First-principles data

compound & space group & method & remark & formation enthalpy [eV per atom] \\
\hline
Zr4C3S & Cmmm & mBEEF & doubtful: it includes the strain energy of another functional's geometry & -1.12 \\